RhPd₂In₆ (space group No. 164) by OFR2 => calculated E_gap 0.00 eV
AgH₃NBr (space group No. 11), (010)-oriented surface, slab thickness = 11.8 Å by r2SCAN => EA 2.59 eV
MgAg₃Ga₃ (space group No. 166), (11-20)-oriented surface, slab thickness = 8.3 Å by PBEsol (remark: doubtful) => average DOS within approximately ±0.2 eV of the Fermi level 0.311 states/eV per atom
InGa3 (space group P4mm) by r2SCAN => average DOS within approximately ±0.4 eV of the Fermi level 0.367 states/eV per atom
Ga₂Se₃ (space group No. 12), 2D sheet, 2-layer slab by PET-MAD-S 1.6+D3(BJ) (machine-learned potential) => energy of cleavage 0.28 J/m^2
ZrCu₅Al₇ (space group No. 5), neutral antisite Cu on the Al sublattice (Cu_Al) (next to 6 Al and 4 Cu), calculated in a cell of 26 atoms by HSE06 => average DOS within approximately ±0.4 eV of the Fermi level 0.216 states/eV per atom
NbMoS3Se (space group Pm), sheet, 2 layers by r2SCAN => average DOS within approximately ±0.2 eV of the Fermi level 0.524 states/eV per atom
bromellite (BeO), substitutional Si impurity at the Be site (Si_Be), 1 in every 24 substituted by LAK (remark: doubtful) => calculated widest band gap in the vicinity of the Fermi level 3.834 eV; vs measured: undoped BeO (P63mc): band gap 10.4 eV
Hf₃Pb (space group No. 221) by HSE06 => calculated E_gap 0.00 eV
CoGa₄Al (space group No. 140) by HSE06 => average DOS within approximately ±0.4 eV of the Fermi level 0.304 states/eV per atom
Ba₂LaTaO₆ (space group No. 148) by DSH => calculated widest band gap in the vicinity of the Fermi level 6.299 eV, calculated E_gap (HOMO-LUMO) 6.299 eV
Cu₂FeSnS₄ (space group No. 111), neutral Sn self-interstitial (Snᵢ), calculated in a cell of 32 atoms by r2SCAN => average DOS within approximately ±0.4 eV of the Fermi level 0.257 states/eV per atom, degree of spin polarisation around EF -9.22 %, total spin moment per cell 0.946 μB, largest atomic spin magnetic moment 3.287 μB